With r2SCAN on rescaled PBEsol geometries, we obtain for a self-supporting film (orientation (100), thickness 1.18 nm) of Pt (space group Fm-3m) (6 atomic layers, 300 K, current along [011]) (remark: not checked against measurements) a width-normalised ballistic conductance for a chemical potential shift of -0.2 eV of 26.6 G₀/nm, a width-normalised ballistic conductance for a chemical potential shift of -0.1 eV of 25.3 G₀/nm, a width-normalised ballistic conductance for a chemical potential shift of +0.1 eV of 20.7 G₀/nm and a width-normalised ballistic conductance for a chemical potential shift of +0.2 eV of 19.5 G₀/nm.
Calculations on the gas-phase ion-pair dissociation e⁻ + HC3N → CHCC⁻ + N⁺ + e⁻ (parent molecule: cyanoacetylene) with r2SCAN-D4//ωB97X-D3(BJ) (remark: not checked against measurements; a ground state's spin is unsure) yield a 0 K thermochemical limit for the reaction of 20.86 eV.
Calculations on the reaction N-H* + HfI4 → N-HfI3* + HI at a full inhibitor layer of acetylacetone (enol) (bound by Hacac + NH2* → C5H7O2* + NH3; 3.4 per nm²), less one molecule per cell, on NH2/NH-terminated amorphous Si3N4 (4.3 NH2/nm², 4.3 NH/nm²) (1.16 nm² cell) with optB88-vdW//r2SCAN+rVV10 (remark: not checked against measurements; its edge-sharing tetrahedra may be unusually reactive; one patch of a glass that a learned potential made; the slab has a lower form) yield an overall energy change of reaction from isolated reactants to isolated products of 0.11 eV.
With optB88-vdW//rev-vdW-DF2, we obtain for the reaction Rh(acac)(CO)2* → Rh(CO)2* + acac* on Rh(111) precovered with 5.1 O per nm² (1.57 nm² cell, acac: acetylacetonate) (remark: the same calculation in rev-vdW-DF2 missed its lab check on clean surfaces' barriers; the barrier may be too high, as the path starts above the reactants' lowest state) an intrinsic activation energy of the surface step, from the adsorbed reactant of 1.39 eV, an apparent activation barrier, referenced to the gas-phase reactant of -1.24 eV and a ΔETS relative to the clean surface (gas-phase reference for both) of 1.04 eV.
Calculations on interstitial O in HfZrO4 (space group Pc) (polar orthorhombic phase, Hf and Zr in alternate (001) planes, charge 0, at a 3-fold site of O, C1 symmetry, local vibrational mode: the only one, mainly a stretch of O-O) with HSE06 at r2SCAN's lattice (remark: its lab check passed, but had no case like this; the structure may be metastable in r2SCAN) yield a harmonic vibrational wavenumber of 1051 cm⁻¹.
Calculations on the gas-phase reaction Ir(allyl)(CO)3 → Ir(CO)3 + allyl with PBE0-D3(BJ) yield a shortest Ir-C bond to the ligand that leaves, measured in the reactant before dissociation of 2.139 Å, a maximum Ir–C bond distance to the dissociating ligand in the undissociated reactant of 2.202 Å, a sum of Wiberg-Mayer bond orders to the leaving ligand of 1.22, an atoms-in-molecules (AIM) charge on the leaving ligand in the reactant of -0.14 e and a bond snapping energy (electronic, unrelaxed fragments) of 436 kJ mol⁻¹.
Calculations on the band of the Hf-Cl stretch of Cl bonded to Hf (one mode per cell) at the reacting site after the step Hf-O-H* + HfCl4 → Hf-O-HfCl3* + HCl (earlier: HfCl4 binds at O-H and loses Cl as HCl, then H2O replaces the grafted group's Cl with OH, releasing HCl (three times)) on α-cristobalite SiO2(101) with a single-silanol density of 4.9 nm⁻² (1.6 nm² cell) with rev-vdW-DF2 (remark: such values missed their lab check in r2SCAN+rVV10; the product may have lower forms; less sure, as it couples to atoms that were held) yield an ω_harm of 321 cm⁻¹.
With binary-encounter-Bethe (BEB) theory on Hartree-Fock orbitals with an ωB97M-V threshold, we obtain for gaseous InO2 (name: indium dioxide) (remark: not checked against measurements) a maximum total electron-impact ionization cross section of 6.59 Å² and an electron ionization (EI) cross-section peak energy of 95 eV.
Calculations on titanium on the zirconium site in monoclinic ZrO2 (space group P2_1/c) (charge -2, spin 1, about C1 symmetry, nucleus: Ti with 7 O at 2.15 to 2.35 Å, part of the defect and with the most spin) with r2SCAN on HSE06 geometries (remark: transition-metal guests' couplings missed their lab check; much of the isotropic part may be the PAW potential's error; the orbital term is left out, and may be large; in a test radical the isotropic part was over 25% off the all-electron value) yield an isotropic hyperfine parameter a for ⁴⁷Ti of 18.8 MHz.
Calculations on an adatom of Cu on free-standing monolayer 2H-WS2 with HSE06 (remark: not checked against measurements) yield a binding energy of the free neutral atom to the sheet (positive if bound) of 0.62 eV.
With B3LYP-D4/C-PCM, we obtain for the fourth transition state in the aqueous cleavage of the Si-Sn bond of SiH2(OH)-SnH3 (a cluster model of SiGeSn) by HF (3 further explicit waters, etchant at 1 mol/L, associative path; at this point: H transfer) a Si–Sn distance to the leaving group of 4.334 Å and a modulus of the imaginary frequency ωi of 1268 cm⁻¹.
With rev-vdW-DF2, we obtain for CH2CHC* dissociation to CHCHC* + H* on Si-terminated PtSi(011) (cell axes ordered b < a < c) a carbon-hydrogen distance in the activated complex (bond being broken) of 1.68 Å, a ν_imag of the transition state (magnitude, slab frozen) of 717 cm⁻¹, a Bader charge on the adsorbate in the transition state (net) of -1.55 e and a ZPE correction to the forward barrier of -0.18 eV.
With PBEsol ΔSCF on r2SCAN+rVV10 geometries, we obtain for a C atom (in C6H5CoO; bonded to H, 2 C and Co; one of 5 alike) of the adsorbed product of the step CoCp(CO)2 → Co(C5H5)(CO)* + CO* on pristine tungsten (110) substrate (coverage 0.88 per nm²) (remark: not checked against measurements; the product may have lower forms) a core-level C 1s binding-energy shift (relative to C bonded to H, 2 C and Co in gaseous CoCp(CO)2, after adding the adsorbate-free surface's work function) of -1.43 eV.
With optB88-vdW//r2SCAN+rVV10, we obtain for the reaction Hhfac → hfac* + H* (by O-H scission; Hhfac = hexafluoroacetylacetone (enol)) on bare Mo(110) (1.12 nm² cell) (remark: r2SCAN+rVV10 missed its lab check on barriers; a lower path may exist) an Ea from the adsorbed state of 0.91 eV and a transition-state energy referenced to the reactants at infinite separation of -2.29 eV.
Calculations on the nitrogen–nitrogen complex (N_{O}–N_{O}) in tetragonal rutile SnO2 (in its lowest form at each charge) with HSE06 (remark: the supercell may bias an open shell's anisotropy; its two charges lie on unlike sites or axes; not checked against measurements) yield a thermodynamic transition level ε(+2/0) relative to the valence band maximum at a hydrostatic volumetric strain of -1.5% of 1.976 eV, a thermodynamic transition level ε(+2/0) relative to the valence band maximum at a hydrostatic volumetric strain of +1.5% of 1.978 eV, an ε(+2/0) − E_VBM at -2% biaxial (001) strain of 2.080 eV, an ε(+2/0) − E_VBM at +2% biaxial (001) strain of 1.924 eV, an ε(+2/0) − E_VBM for the lowest-energy orientation under [100] uniaxial stress at -1% strain of 2.004 eV and an ε(+2/0) − E_VBM for the lowest-energy orientation under [100] uniaxial stress at +1% strain of 1.988 eV.
Calculations on the vacancy–vacancy complex (V_{Ga}–V_{O}) in ZnGaInO4 (space group P2/m) (with its cations ordered, on the O site with 2 Ga + 2 Zn neighbours at a mean 1.99 Å, net spin 1 μB at charge +2 and 2 μB at charge +1, in a metastable form at charge +2) with DD-r2SCAN (remark: may be a broken-symmetry spin state; one charge is never the lowest (negative U)) yield an E(2+/+) - E_VBM of 1.00 eV and an E_CBM - E(2+/+) of 3.08 eV.
With r2SCAN, we obtain for a Zn atom (bonded to 5 O at 1.98 to 2.43 Å) in amorphous indium gallium zinc oxide with an atomic ratio of In:Ga:Zn = 5:1:6 (defect-free, quenched sample 2) (remark: such values missed their lab check; a learned potential made the glass) a nuclear quadrupole coupling constant C_Q of ⁶⁷Zn of -15.8 MHz and a quadrupole asymmetry parameter η of 0.58.
Calculations on an adlayer of acac on Ru/Si-terminated CsCl-type RuSi(110) (0.97 nm² cell, acac: acetylacetonate) with r2SCAN+rVV10//rev-vdW-DF2 (remark: not checked against measurements) yield an average formation energy ΔE_form per adsorbed species at 1.0 adsorbates/nm², with gaseous CH4, H2O and H2 as references of 5.16 eV, an average formation energy ΔE_form per adsorbed species at 2.1 adsorbates/nm², with gaseous CH4, H2O and H2 as references of 5.09 eV, an average formation energy ΔE_form per adsorbed species at 3.1 adsorbates/nm², with gaseous CH4, H2O and H2 as references of 5.37 eV, an average formation energy ΔE_form per adsorbed species at 4.1 adsorbates/nm², with gaseous CH4, H2O and H2 as references of 5.59 eV and an average formation energy ΔE_form per adsorbed species at 5.1 adsorbates/nm², with gaseous CH4, H2O and H2 as references of 6.00 eV.
With transition-state theory on HSE06-D3(BJ)//r2SCAN+rVV10, we obtain for the etch step *Al + *OH + HF(g) + NH3(g) → *Al-F + H2O(g) + NH3(g) (HF turning OH into H2O, with NH3 as the proton's relay) on amorphous Al2O3 with an OH coverage of 7.2 nm⁻² (1.11 nm² cell) (remark: not checked against measurements; a barrierless path may exist; one patch of a glass that a learned potential made; the products lie above the transition state; the surface is metastable, as it has a lower form) a log10 of the rate coefficient in s⁻¹ for crossing the activation barrier from the adsorbed state, 25 °C of 6.9, a log10 of the rate coefficient in s⁻¹ for crossing the activation barrier from the adsorbed state, 250 °C of 9.3 and a log10 of the rate coefficient in s⁻¹ for crossing the activation barrier from the adsorbed state, 600 °C of 10.6.
With LDA, we obtain for a parallel bilayer of WSe2 sliding from AbA BcB to AbA CaC stacking (at -2% biaxial strain, sites lettered from the bottom, anions in capitals) (remark: not checked against measurements; the LDA lacks long-range dispersion) an interlayer binding energy of 12.27 meV/Å^2.
Calculations on the N_O defect in a-In-Ga-Zn-O with a cation ratio of In:Ga:Zn = 2:1:1 (at an O site originally bonded to Zn at 1.92 Å, Zn at 2.02 Å, In at 2.09 Å, In at 2.15 Å) with HISS (remark: a learned potential made the glass; not checked against measurements, and a related check on crystals missed; a single hole may be bound too weakly; one site in one model) yield an E_CBM - E(+/0) of 1.01 eV, an E_CBM - E(0/-) of 1.60 eV, an E(+/0) - E_VBM of 2.14 eV and an E(0/-) - E_VBM of 1.55 eV.
Calculations on the ligand transfer F* + HCl → Cl* + HF, which hands Cl to a top Al atom (originally bonded to 5 F) on α-AlF3 (11-20) (1.39 nm² cell) with transition-state theory on RPBE//r2SCAN+rVV10 (remark: r2SCAN+rVV10 missed its lab check on barriers; a lower path may exist; the products lie above the transition state) yield a log10 r (r in s⁻¹ per free site) from the gas phase at 1 Torr, 150 °C of -0.3, a log10 r (r in s⁻¹ per free site) from the gas phase at 1 Torr, 250 °C of 0.2, a log10 r (r in s⁻¹ per free site) from the gas phase at 1 Torr, 350 °C of 0.5, a log10 of the rate coefficient in s⁻¹ for crossing the activation barrier from the adsorbed state, 150 °C of 8.0, a log10 of the rate coefficient in s⁻¹ for crossing the activation barrier from the adsorbed state, 250 °C of 9.0 and a log10 of the rate coefficient in s⁻¹ for crossing the activation barrier from the adsorbed state, 350 °C of 9.6.
With r2SCAN+rVV10, we obtain for H-adsorbed Al(100) (θ = 0.8 H/nm², initially adsorbate-free surface) (1.27 nm² cell) (remark: from a provisional projection) an initial-state average ICOHP of the back bonds to Al left unbroken, for surface Al that gains 1 added H neighbours of -2.06 eV and a ⟨ICOHP⟩ of intact Al–Al backbonds, after modification, surface Al with 1 added H of -1.88 eV.
With r2SCAN+rVV10, we obtain for a C atom (in C4H10AlO; bonded to 3 H and Al) of reacted AlMe2(OiPr) (split into C4H10AlO (on Si) and CH3 (on Si)) on unpassivated silicon (100) in the p(2×2) tilted-dimer structure (coverage 0.85 per nm²) (remark: other products may be lower) a shortest C–H bond of 1.09 Å, a maximum bond distance r_max(C–H) of 1.10 Å, a C-Al bond distance of 1.94 Å and a vertical distance above the highest heavy atom of the adsorbate-free surface of 2.0 Å.
With HSE06 on r2SCAN geometries, we obtain for an Ru atom inserted into amorphous Si4O5N2 (charge +1, Fermi level at mid-gap, mean over cells' lowest sites) (remark: not checked against measurements; a learned potential made the glass) a solution energy relative to a free ruthenium atom of -2.36 eV.
With HSE06 on r2SCAN+rVV10 geometries, we obtain for germanium-doped ZrO2, antipolar orthorhombic phase (Pbca), dopant concentration 6.25% of cation sites (clamped to the polar phase's (001) plane at -2% biaxial strain, in its own lowest orientation, one quasi-random Zr30Ge2O64 cell) (remark: not checked against measurements) a top of the occupied states relative to that of the polar orthorhombic Pca2_1 film, anion-aligned of 0.08 eV and a conduction-band-minimum shift from the polar Pca21 film's value, anion-aligned of -0.28 eV.
With HSE06-D3(BJ)//r2SCAN+rVV10 with a ωB97M-V cluster correction, we obtain for the reaction Ge2H6(g) → GeH3* + GeH3* (dissociative adsorption) at the two atoms of one dimer (bare Si and bare Si) on (001)-(2×1) surface of Si0.25Ge0.75, hydrogen-terminated away from the reaction site (2.51 nm² cell) (remark: r2SCAN+rVV10 missed its lab check on barriers; a lower path may exist; one random arrangement of the alloy) an activation barrier from the adsorbed state of 0.87 eV, an apparent barrier referenced to separated reactants of 0.22 eV and an overall reaction barrier, maximum energy rise from any state to a subsequent state of 0.87 eV.
With scalar-relativistic Hartree-Fock, we obtain for an isolated pair of neutral Si and Fe atoms (lowest electronic state found, spin-unrestricted) (remark: unlike r2SCAN's) a number of spin-up minus spin-down electrons with the atoms 1 Å apart of 4, a number of spin-up minus spin-down electrons with the atoms 1.1 Å apart of 4, a number of spin-up minus spin-down electrons with the atoms 1.2 Å apart of 6, a number of spin-up minus spin-down electrons with the atoms 1.3 Å apart of 6, a number of spin-up minus spin-down electrons with the atoms 1.4 Å apart of 4 and a number of spin-up minus spin-down electrons with the atoms 1.5 Å apart of 4.
With LC-ωPBE-D3(BJ)/SMD//B3LYP-D4, we obtain for the aqueous cleavage of the Si-N bond of SiF3-NH2 (a cluster model of silicon nitride) by acid hydrolysis with H3O⁺ (3 further explicit waters, etchant at 1 mol/L, associative path) (remark: this method missed its lab check; probably too high, as the hydronium must stay beside the bond; ωB97M-V's Si-N barriers are far below those from measured etch rates) a largest free energy barrier at 25 °C measured from the reactants or any preceding on- or off-pathway minimum of 66.2 kJ mol⁻¹ and a lg(k/s⁻¹) per bond from Eyring theory at 25 °C and c(etchant) = 1 mol/L of 1.2.
Calculations on the reaction Ru(Me-amd)(CO)2* → Ru(Me-amd)(CO)* + CO* on Ru(0001) (Me-amd: N,N'-dimethylacetamidinate) with harmonic transition-state theory on r2SCAN+rVV10//rev-vdW-DF2 (remark: the same calculation in rev-vdW-DF2 missed its lab check on barriers) yield a log10 of the forward rate constant in s⁻¹ at 200 °C of 8.0, a log10 of the forward rate constant in s⁻¹ at 300 °C of 9.0, a log10 of the forward rate constant in s⁻¹ at 400 °C of 9.6 and a log10 of the backward rate constant in site⁻¹ s⁻¹ at 300 °C and unit coverages of 7.0.
With ωB97M-V//ωB97X-D3(BJ), we obtain for the gas-phase dissociation HfCpH2⁺ → HfCpH + H⁺ (remark: not checked against measurements; a ground state's spin is unsure; spin-contaminated; a structure keeps a stray imaginary mode) a D(0 K) of 10.23 eV.
With transition-state theory on r2SCAN+rVV10 (no better than guessing on published processes), we obtain for the initial uptake of HfI4 after the inhibitor acetic acid (100 Pa; a layer with a one-molecule gap in each cell wherever it stays) on clean Cu(111) vs. amorphous SiO2 with 4.1 OH/nm² (precursor at 10 Pa) (remark: this method missed its lab check on sticking probabilities; first steps on ideal surfaces, not a film's selectivity; one patch of a glass that a learned potential made; the reference surface relaxed to a lower form; the slab has a lower form; this approach missed its lab check on selectivity; uptake on Cu(111) is rough; uptake on SiO2 may be too high) a log10 of the relative uptake rate on Cu(111) versus SiO2 at 150 °C of -3.4 and a log10 of the relative uptake rate on Cu(111) versus SiO2 at 250 °C of -3.4.